| compound | symmetry | theory | result | lab value |
|---|---|---|---|---|
| Ga₂SnO₄ | Ama2 | r²SCAN shifted to the HSE06 gap | refractive index at long wavelengths 1.95; electronic permittivity 3.79; refractive index at 589 nm 2.01; birefringence at long wavelengths 0.072; birefringence at 589 nm 0.084; Abbe number 20 | - |
| tetrarooseveltite (bismuth orthoarsenate) | - | r2SCAN | distance to the next valence band 0.24 eV | - |
| GdP₇ | P2₁/c | r2SCAN | Curie Weiss temperature -7.7 K | - |
| paraelectric dipotassium selenate | - | r2SCAN | formation energy -1.6 eV per atom | formation enthalpy = -1110 kJ/mol (298 K) |
| Mg₃PdBi | P2₁/m | r2SCAN | volume 22 Å³ per atom | - |
| Ca₈Mg₂Al | Imm2 | r2SCAN | resistivity times mean free path along worst axis 34.2 ×10⁻¹⁶ Ω m² | - |
| La₂Co₁₅Al₂ | R3̄m | r2SCAN | formation energy -0.1 eV per atom | - |
| CuCdZnF₆ | C2/c | r²SCAN+U | field gradient Vzz (Cu) 29.5 ×10²¹ V/m²; field gradient's asymmetry (Cu) 0.06; quadrupole coupling size (Cu) 157 MHz; highest NQR line (Cu) 78.5 MHz; field gradient Vzz (Cd) 4.73 ×10²¹ V/m²; field gradient's asymmetry (Cd) 0.22 | - |